crystal, space group, theory, result
perovskite-type rubidium niobate, Amm2, HSE, electronic part of the relative permittivity (εel) 4.16; frequency of the softest optical mode at the Brillouin-zone center 134 cm^-1; top of the phonon spectrum at Γ with the LO–TO correction applied 832 cm^-1
BiNaTe2, R-3m, r2SCAN+rVV10, crystal density 6.27 g cm⁻³; energy above the convex hull of competing phases -62 meV/atom; E_coh 2.82 eV atom⁻¹